Simulation summary

We ran r2SCAN+rVV10 on RbLiTlCl3 (P21/m) and found that its ΔE_hull is 46 meV atom⁻¹, its energy of cohesion is 3.29 eV atom⁻¹, its ρ is 3.58 g/cm^3 and its energy of formation including the spin-orbit interaction is -1.802 eV atom⁻¹. When cubic Laves phase EuAl2 is calculated with r2SCAN, the n(Eu 5d) per atom summed over filled states is 1.9, the Eu 5d-band center vs. EF (occupied states) is -2.25 eV, the n(Eu 4f) per atom summed over filled states is 6.8, the Eu 4f-band center vs. EF (occupied states) is -0.42 eV, the n(Al 3p) per atom summed over filled states is 2.0 and the Al 3p-band center vs. EF (occupied states) is -2.76 eV.